DFT results

Task: estimate the r²SCAN with semicore states result for an O atom (bonded to 1 In, 2 Ga and 1 Zn at 1.87 to 2.57 Å) in In-Ga-Zn oxide (amorphous, 3:2:1 metal atomic ratio) (defect-free, melt-quenched sample 8) (remark: such values missed their lab check; a learned potential made the glass).
Answer: quadrupole coupling C_Q of ¹⁷O 2.73 MHz

Q: What does LAK on r²SCAN geometries give for an O atom (bonded to 4 Zn; 3.23 Å from the defect) at an O vacancy holding one H (charge -1; as H on metal; the missing O was bonded to 1 In and 3 Zn; nearest metals Zn at 1.9 Å, Zn at 2.0 Å, Zn at 2.1 Å, In at 2.6 Å and Zn at 3.1 Å) in amorphous In-Zn oxide (In:Zn = 1:5) (remark: such values missed their lab check; a learned potential made the glass; metals trap two of the electrons, and in HSE06 such forms are almost never as stable as charge +1)?
A: The quadrupole coupling C_Q of ¹⁷O is 2.86 MHz.

Task: estimate the LAK on r²SCAN geometries result for an O atom (bonded to 3 In and 1 Zn; 3.17 Å from the defect) at an O vacancy (charge 0; the missing O was bonded to 3 In and 1 Zn; nearest metals In at 1.6 Å, Zn at 1.8 Å, In at 2.0 Å, In at 2.9 Å and In at 3.7 Å) in In-Zn-O in the amorphous phase (In:Zn at. ratio 2:1) (remark: such values missed their lab check; a learned potential made the glass; includes a lasting rearrangement of the glass).
Answer: quadrupole coupling C_Q of ¹⁷O -2.09 MHz

Q: What does r²SCAN give for an O atom (bonded to 2 In and 3 Zn; 3.71 Å from the defect) at an O vacancy (charge +2; the missing O was bonded to 1 In and 3 Zn; nearest metals Zn at 2.2 Å, Zn at 2.4 Å, Zn at 2.4 Å, In at 2.6 Å and Zn at 3.1 Å) in amorphous In-Zn oxide (In:Zn = 1:3) (remark: such values missed their lab check; a learned potential made the glass)?
A: The quadrupole coupling C_Q of ¹⁷O is -1.33 MHz and the field-gradient asymmetry η is 0.15.

Task: estimate the HSE06 on r²SCAN geometries result for an O atom (bonded to 4 Zn; 3.99 Å from the defect) at an O vacancy holding one H (charge -1; as H on metal; the missing O was bonded to 5 Zn; nearest metals Zn at 2.0 Å, Zn at 2.0 Å, Zn at 2.2 Å, Zn at 2.4 Å and Zn at 2.5 Å) in Ga-Zn-O in the amorphous phase (Ga:Zn at. ratio 1:5) (remark: such values missed their lab check; a learned potential made the glass; it may ionize in a larger cell; metals trap two of the electrons, and in HSE06 such forms are almost never as stable as charge +1).
Answer: quadrupole coupling C_Q of ¹⁷O 2.32 MHz

Q: What does r²SCAN with semicore states give for an O atom (bonded to 3 In and 1 Ga at 1.87 to 2.41 Å) in In-Ga-Zn oxide (amorphous, 2:3:1 metal atomic ratio) (defect-free, melt-quenched sample 5) (remark: such values missed their lab check; a learned potential made the glass)?
A: The quadrupole coupling C_Q of ¹⁷O is 3.93 MHz.

Task: estimate the HSE06 on r²SCAN geometries result for an O atom (bonded to 1 In, 1 Ga and 2 Zn; to 1 In, 1 Ga and 1 Zn without the defect; 3.36 Å from the defect) at interstitial H (charge -1; as H on metal; nearest metals Zn at 1.7 Å, Ga at 1.9 Å, Ga at 2.8 Å, In at 2.8 Å and Zn at 2.9 Å) in In-Ga-Zn oxide (amorphous, 1:3:6 metal atomic ratio) (remark: such values missed their lab check; a learned potential made the glass; usually not the lowest form at this charge).
Answer: quadrupole coupling C_Q of ¹⁷O 3.52 MHz

Task: estimate the HSE06 on r²SCAN geometries result for an O atom (bonded to 3 In and 1 Zn; 2.99 Å from the defect) at an O vacancy with one H 2.7 Å away (charge -1; as H on metal; the missing O was bonded to 2 In and 1 Ga; the metals nearest to the vacant site are In at 1.5 Å, Ga at 1.7 Å, In at 2.9 Å, Zn at 3.2 Å and In at 3.3 Å) in amorphous In-Ga-Zn oxide (In:Ga:Zn = 3:1:1) (remark: such values missed their lab check; a learned potential made the glass; metals trap two of the electrons, and in HSE06 such forms are almost never as stable as charge +1; includes a lasting rearrangement of the glass).
Answer: quadrupole coupling C_Q of ¹⁷O -3.70 MHz

Q: What does HSE06 on r²SCAN geometries give for an O atom (bonded to 3 Ga; 2.64 Å from the defect) at an O vacancy holding one H (charge +1; as H on metal; the missing O was bonded to 3 Ga; nearest metals Ga at 1.9 Å, Ga at 2.0 Å, Ga at 2.4 Å, Ga at 2.8 Å and Ga at 3.6 Å) in amorphous form of Ga2O3 (remark: such values missed their lab check; a learned potential made the glass)?
A: The quadrupole coupling C_Q of ¹⁷O is 6.13 MHz.

Task: estimate the LAK on r²SCAN geometries result for an O atom (bonded to 3 In and 1 Ga; 3.41 Å from the defect) at an O vacancy with one H 3.4 Å away (charge -1; as H on metal; the missing O was bonded to 3 In and 1 Zn; the metals nearest to the vacant site are Ga at 1.6 Å, In at 1.7 Å, In at 2.4 Å, Zn at 3.0 Å and In at 3.6 Å) in In-Ga-Zn oxide (amorphous, 2:1:1 metal atomic ratio) (remark: such values missed their lab check; a learned potential made the glass; metals trap two of the electrons, and in HSE06 such forms are almost never as stable as charge +1).
Answer: quadrupole coupling C_Q of ¹⁷O 1.71 MHz

Task: estimate the HSE06 on r²SCAN geometries result for an O atom (bonded to 1 In and 2 Ga; 2.82 Å from the defect) at an O vacancy with one H 2.1 Å away (charge -1; as H on metal; the missing O was bonded to 3 Ga; the metals nearest to the vacant site are Ga at 1.7 Å, In at 1.7 Å, Ga at 2.7 Å, Ga at 3.3 Å and Ga at 3.4 Å) in amorphous In-Ga oxide (In:Ga = 1:1) (remark: such values missed their lab check; a learned potential made the glass; metals trap two of the electrons, and in HSE06 such forms are almost never as stable as charge +1; includes a lasting rearrangement of the glass).
Answer: quadrupole coupling C_Q of ¹⁷O 5.84 MHz

Task: estimate the LAK on r²SCAN geometries result for an O atom (bonded to 2 In and 1 Ga; 2.73 Å from the defect) at an O vacancy (charge +2; the missing O was bonded to 2 In and 1 Ga; nearest metals Ga at 2.3 Å, In at 2.5 Å, In at 2.5 Å, Ga at 2.6 Å and In at 2.9 Å) in In-Ga-O in the amorphous phase (In:Ga at. ratio 3:1) (remark: such values missed their lab check; a learned potential made the glass).
Answer: quadrupole coupling C_Q of ¹⁷O 4.96 MHz

Q: What does HSE06 on r²SCAN geometries give for an O atom (bonded to 4 In; 3.30 Å from the defect) at an O vacancy holding two H (charge +2; as one H on metal and a hydroxyl; the missing O was bonded to 4 In; nearest metals In at 2.1 Å, In at 2.3 Å, In at 2.5 Å, In at 2.6 Å and Ga at 3.3 Å) in In-Ga-Zn oxide (amorphous, 4:1:1 metal atomic ratio) (remark: such values missed their lab check; a learned potential made the glass)?
A: The quadrupole coupling C_Q of ¹⁷O is 3.22 MHz.

Task: estimate the LAK on r²SCAN geometries result for an O atom (bonded to 2 Ga and 2 Zn; to 2 Ga and 1 Zn without the defect; 2.35 Å from the defect) at an O vacancy with one H 2.4 Å away (charge -1; as H on metal; the missing O was bonded to 3 Ga; the metals nearest to the vacant site are Ga at 1.4 Å, Zn at 2.0 Å, Ga at 2.3 Å, Zn at 3.0 Å and Ga at 3.2 Å) in In-Ga-Zn oxide (amorphous, 1:2:1 metal atomic ratio) (remark: such values missed their lab check; a learned potential made the glass; metals trap two of the electrons, and in HSE06 such forms are almost never as stable as charge +1).
Answer: quadrupole coupling C_Q of ¹⁷O -3.70 MHz

Task: estimate the LAK on r²SCAN geometries result for an O atom (bonded to 2 Ga and 2 Zn; 2.77 Å from the defect) at an O vacancy holding one H (charge -1; as H on metal; the missing O was bonded to 1 In and 2 Ga; nearest metals Ga at 1.7 Å, Ga at 1.8 Å, In at 2.4 Å, Zn at 2.8 Å and Zn at 3.2 Å) in amorphous form of InGaZnO4 (remark: such values missed their lab check; a learned potential made the glass; metals trap two of the electrons, and in HSE06 such forms are almost never as stable as charge +1).
Answer: quadrupole coupling C_Q of ¹⁷O -3.95 MHz

Q: What does LAK on r²SCAN geometries give for an O atom (bonded to 3 In and 1 Ga; to 2 In and 1 Ga without the defect; 3.01 Å from the defect) at interstitial H (charge +1; as a hydroxyl; nearest metals Ga at 2.5 Å, In at 2.7 Å, In at 2.8 Å, Ga at 3.1 Å and In at 3.1 Å) in amorphous In-Ga oxide (In:Ga = 2:1) (remark: such values missed their lab check; a learned potential made the glass; includes a lasting rearrangement of the glass)?
A: The quadrupole coupling C_Q of ¹⁷O is 2.60 MHz.

Q: What does LAK on r²SCAN geometries give for an O atom (bonded to 3 Ga; 3.74 Å from the defect) at an O vacancy (charge +2; the missing O was bonded to 3 Ga; nearest metals Ga at 1.9 Å, Ga at 2.2 Å, Ga at 2.3 Å, Ga at 3.0 Å and Ga at 3.5 Å) in Ga-Zn-O in the amorphous phase (Ga:Zn at. ratio 5:1) (remark: such values missed their lab check; a learned potential made the glass)?
A: The quadrupole coupling C_Q of ¹⁷O is 3.37 MHz.

Task: estimate the r²SCAN with semicore states result for an O atom (bonded to 2 In and 1 Ga at 1.80 to 2.19 Å) in In-Ga-Zn oxide (amorphous, 5:1:3 metal atomic ratio) (defect-free, melt-quenched sample 6) (remark: such values missed their lab check; a learned potential made the glass).
Answer: quadrupole coupling C_Q of ¹⁷O 6.02 MHz

Q: What does LAK on r²SCAN geometries give for an O atom (bonded to 3 In and 1 Zn at 2.04 to 2.22 Å) in In-Zn-O in the amorphous phase (In:Zn at. ratio 5:1) (defect-free, melt-quenched sample 5) (remark: such values missed their lab check; a learned potential made the glass; the sign means little, as η is near 1)?
A: The quadrupole coupling C_Q of ¹⁷O is 2.13 MHz.

Q: What does r²SCAN give for an O atom (bonded to 4 In; 2.75 Å from the defect) at an O vacancy with one H 2.5 Å away (charge -1; as H on metal; the missing O was bonded to 3 In; the metals nearest to the vacant site are In at 1.7 Å, In at 2.0 Å, In at 2.5 Å, In at 3.3 Å and In at 4.0 Å) in amorphous form of In2O3 (remark: such values missed their lab check; a learned potential made the glass; it may ionize in a larger cell; metals trap two of the electrons, and in HSE06 such forms are almost never as stable as charge +1; the sign means little, as η is near 1)?
A: The quadrupole coupling C_Q of ¹⁷O is -3.92 MHz and the field-gradient asymmetry η is 0.99.

Q: What does r²SCAN give for an O atom (bonded to 4 Zn; 3.85 Å from the defect) at interstitial H (charge -1; as a hydroxyl; nearest metals Zn at 2.5 Å, Ga at 2.5 Å, Zn at 2.6 Å, Zn at 2.7 Å and Zn at 3.0 Å) in Ga-Zn-O in the amorphous phase (Ga:Zn at. ratio 1:2) (remark: such values missed their lab check; a learned potential made the glass; metals trap two of the electrons, and in HSE06 such forms are almost never as stable as charge +1; includes a lasting rearrangement of the glass)?
A: The quadrupole coupling C_Q of ¹⁷O is -1.63 MHz and the field-gradient asymmetry η is 0.66.

Task: estimate the HSE06 on r²SCAN geometries result for an O atom (bonded to 2 Ga and 1 Zn; 3.35 Å from the defect) at interstitial H (charge -1; as H on metal; nearest metals Ga at 1.6 Å, Ga at 1.8 Å, Zn at 2.8 Å, Ga at 3.1 Å and In at 3.2 Å) in amorphous In-Ga-Zn oxide (In:Ga:Zn = 1:4:1) (remark: such values missed their lab check; a learned potential made the glass; usually not the lowest form at this charge).
Answer: quadrupole coupling C_Q of ¹⁷O 3.77 MHz

Task: estimate the HSE06 on r²SCAN geometries result for an O atom (bonded to 1 In and 2 Ga; 2.56 Å from the defect) at interstitial H (charge -1; as a hydroxyl; nearest metals Ga at 2.4 Å, Ga at 2.6 Å, In at 2.7 Å, Ga at 2.9 Å and In at 2.9 Å) in In-Ga-O in the amorphous phase (In:Ga at. ratio 1:2) (remark: such values missed their lab check; a learned potential made the glass; metals trap two of the electrons, and in HSE06 such forms are almost never as stable as charge +1; includes a lasting rearrangement of the glass).
Answer: quadrupole coupling C_Q of ¹⁷O 5.96 MHz

Q: What does LAK on r²SCAN geometries give for an O atom (bonded to 2 In and 2 Zn; 2.82 Å from the defect) at an O vacancy holding one H (charge -1; as H on metal; the missing O was bonded to 3 In; nearest metals In at 1.9 Å, In at 2.2 Å, In at 2.2 Å, Zn at 3.5 Å and Zn at 3.5 Å) in In-Ga-Zn oxide (amorphous, 3:1:2 metal atomic ratio) (remark: such values missed their lab check; a learned potential made the glass; it may ionize in a larger cell; metals trap two of the electrons, and in HSE06 such forms are almost never as stable as charge +1; includes a lasting rearrangement of the glass)?
A: The quadrupole coupling C_Q of ¹⁷O is 1.67 MHz.

Q: What does LAK on r²SCAN geometries give for an O atom (bonded to 2 In and 2 Zn at 2.00 to 2.22 Å) (the lower in coupling of 2 such) in In-Zn-O in the amorphous phase (In:Zn at. ratio 1:2) (defect-free, melt-quenched sample 7) (remark: such values missed their lab check; a learned potential made the glass)?
A: The quadrupole coupling C_Q of ¹⁷O is -2.61 MHz.

Task: estimate the LAK on r²SCAN geometries result for an O atom (bonded to 4 Zn at 1.93 to 2.06 Å) in amorphous Ga-Zn oxide (Ga:Zn = 2:1) (defect-free, quenched sample 7) (remark: such values missed their lab check; a learned potential made the glass).
Answer: quadrupole coupling C_Q of ¹⁷O 1.59 MHz

Q: What does HSE06 on r²SCAN geometries give for an O atom (bonded to 1 In and 2 Ga; 2.63 Å from the defect) at interstitial H (charge -1; as H on metal; nearest metals Zn at 1.6 Å, In at 1.9 Å, Ga at 2.5 Å, Ga at 3.0 Å and Ga at 3.4 Å) in In-Ga-Zn oxide (amorphous, 1:1:2 metal atomic ratio) (remark: such values missed their lab check; a learned potential made the glass; usually not the lowest form at this charge; includes a lasting rearrangement of the glass)?
A: The quadrupole coupling C_Q of ¹⁷O is 6.33 MHz.

Task: estimate the r²SCAN with semicore states result for an O atom (bonded to 1 In and 3 Zn at 1.95 to 2.11 Å) in In-Ga-Zn oxide (amorphous, 2:1:3 metal atomic ratio) (defect-free, melt-quenched sample 6) (remark: such values missed their lab check; a learned potential made the glass; the sign means little, as η is near 1).
Answer: quadrupole coupling C_Q of ¹⁷O -2.37 MHz

Task: estimate the LAK on r²SCAN geometries result for an O atom (bonded to 4 Zn at 1.89 to 2.41 Å) in In-Ga-Zn oxide (amorphous, 1:1:4 metal atomic ratio) (defect-free, melt-quenched sample 6) (remark: such values missed their lab check; a learned potential made the glass).
Answer: quadrupole coupling C_Q of ¹⁷O 1.96 MHz

Task: estimate the HSE06 on r²SCAN geometries result for an O atom (bonded to 3 Ga; 3.80 Å from the defect) at an O vacancy (charge 0; the missing O was bonded to 3 Ga; nearest metals Ga at 1.5 Å, Ga at 1.7 Å, Ga at 1.9 Å, Ga at 3.6 Å and Ga at 3.6 Å) in In-Ga-O in the amorphous phase (In:Ga at. ratio 1:5) (remark: such values missed their lab check; a learned potential made the glass).
Answer: quadrupole coupling C_Q of ¹⁷O 5.46 MHz

Q: What does LAK on r²SCAN geometries give for an O atom (bonded to 4 In; 2.47 Å from the defect) at interstitial H (charge +1; as a hydroxyl; nearest metals Zn at 2.2 Å, In at 2.6 Å, In at 2.7 Å, In at 2.7 Å and In at 2.9 Å) in In-Zn-O in the amorphous phase (In:Zn at. ratio 1:1) (remark: such values missed their lab check; a learned potential made the glass)?
A: The quadrupole coupling C_Q of ¹⁷O is -1.24 MHz.